amorphous InGaZnO4, O atom (bonded to 2 Ga and 2 Zn; to 2 Ga and 1 Zn without the defect; 3.10 Å from the defect) at an O vacancy holding two H (charge +2; as one H on metal and a hydroxyl; the missing O was bonded to 1 In, 1 Ga and 1 Zn; nearest metals Zn at 1.9 Å, Ga at 2.0 Å, In at 2.5 Å, Ga at 2.7 Å and Ga at 3.1 Å) | r2SCAN (remark: such values missed their lab check; a learned potential made the glass) | ¹⁷O quadrupole coupling constant (C_Q) 2.14 MHz | quadrupolar asymmetry parameter ηQ 0.56